Relaxed structures from a DFT study of the fcc Rh(111) / about 10 Å of melt-quenched W2N / fcc Rh(111) junction

They can include metastable forms and reference structures, such as a clean host or a free molecule. Learned potentials proposed many of the starting structures, and made any amorphous part.

One of the parted halves (N20Rh72W40), relaxed in r2SCAN with the first 24 atoms held:
132
Lattice="9.31 0 0 -4.655 8.0626 0 0 0 44" pbc="T T F"
Rh 3.805 0.037 34.104
Rh 8.46 0.037 34.104
Rh 1.477 1.381 34.104
Rh 6.132 1.381 34.104
Rh -0.85 2.724 34.104
Rh 3.805 2.724 34.104
Rh 1.477 4.068 34.104
Rh 6.132 4.068 34.104
Rh -0.85 5.412 34.104
Rh 3.805 5.412 34.104
Rh -3.178 6.756 34.104
Rh 1.477 6.756 34.104
Rh 2.253 0.037 36.298
Rh 6.908 0.037 36.298
Rh -0.074 1.381 36.298
Rh 4.581 1.381 36.298
Rh 2.253 2.724 36.298
Rh 6.908 2.724 36.298
Rh -0.074 4.068 36.298
Rh 4.581 4.068 36.298
Rh -2.402 5.412 36.298
Rh 2.253 5.412 36.298
Rh -0.074 6.756 36.298
Rh 4.581 6.756 36.298
Rh 3.807 1.616 15.144
Rh 6.151 2.873 15.161
Rh -0.822 4.241 15.238
Rh -3.134 5.551 15.233
Rh -0.879 6.974 15.215
Rh 3.726 6.957 15.229
Rh 6.09 0.214 15.262
Rh 1.508 5.56 15.291
Rh 1.413 0.181 15.41
Rh -0.8 1.586 15.431
Rh 3.797 4.241 15.606
Rh 1.495 2.908 15.936
W 3.259 0.572 17.257
W -1.633 5.592 17.304
W 4.994 6.523 17.328
W 0.68 6.92 17.32
W 7.593 0.196 17.358
W 5.513 3.423 17.351
W -0.733 3.152 17.552
W 2.395 4.944 17.701
W 0.827 0.914 17.893
N 0.368 4.889 17.86
N 4.058 2.268 18.096
N 7.019 2.021 18.155
N 5.989 5.031 18.352
N 3.656 5.999 18.9
W 5.449 1.172 18.991
N 0.414 2.568 19.19
N 2.405 0.605 19.261
W 2.586 2.638 19.476
W -0.959 7.137 19.794
W 0.487 4.625 19.864
W 1.992 6.932 19.878
W -2.189 4.845 20.054
W 4.556 7.415 20.09
W 7.818 2.107 20.151
W 3.875 4.755 20.505
N 6.4 0.764 20.793
N -2.926 6.629 20.89
N 2.044 3.985 21.073
N 0.442 6.242 21.187
W 1.881 0.673 21.332
N -0.179 1.021 21.253
W 5.096 2.317 21.336
N -0.817 3.697 21.309
N 5.549 4.277 21.45
W -1.434 6.507 22.388
W 1.098 7.765 22.402
W 2.77 2.73 22.512
W 2.385 5.463 22.488
W 5.187 6.037 22.748
W 0.221 2.432 22.84
W -2.259 3.957 22.802
W 8.512 0.208 23.071
N 6.771 1.058 23.711
N 1.554 3.872 23.874
N -0.838 5.273 23.855
W 1.99 0.113 24.003
W 4.809 1.599 24.036
N 3.814 5.255 24.011
N 1.501 6.657 24.057
W -0.264 6.961 25.006
W 7.014 2.604 25.208
W -0.078 3.989 25.245
W -2.426 5.433 25.209
N 3.476 0.693 25.325
W 2.407 2.487 25.348
W 4.667 3.908 25.27
W 2.246 5.308 25.387
W 4.622 6.733 25.351
W 0.056 1.294 25.518
W 2.261 8.052 25.466
Rh 3.783 0.098 27.395
Rh 6.163 4.057 27.391
Rh -0.845 5.438 27.363
Rh 6.117 1.393 27.485
Rh -0.857 2.741 27.503
Rh 3.831 2.734 27.55
Rh 1.474 4.015 27.47
Rh 3.813 5.375 27.483
Rh 1.428 6.714 27.487
Rh -3.146 6.759 27.463
Rh 1.506 1.374 27.627
Rh 3.806 8.061 27.556
Rh 2.256 0.023 29.734
Rh 6.898 0.035 29.746
Rh 4.584 1.378 29.723
Rh 6.909 2.722 29.738
Rh -0.078 4.086 29.721
Rh -2.398 5.404 29.707
Rh 2.25 5.419 29.739
Rh 4.589 6.742 29.748
Rh -0.093 6.769 29.691
Rh -0.082 1.388 29.781
Rh 2.256 2.74 29.778
Rh 4.588 4.078 29.753
Rh 0.71 0.035 31.943
Rh 5.349 0.035 31.942
Rh 7.681 1.38 31.942
Rh 0.699 2.731 31.945
Rh 5.353 2.719 31.94
Rh -1.632 4.071 31.926
Rh 3.03 4.071 31.944
Rh 0.695 5.419 31.929
Rh 5.363 5.409 31.937
Rh -1.626 6.755 31.94
Rh 3.029 6.757 31.932
Rh 3.03 1.38 31.952
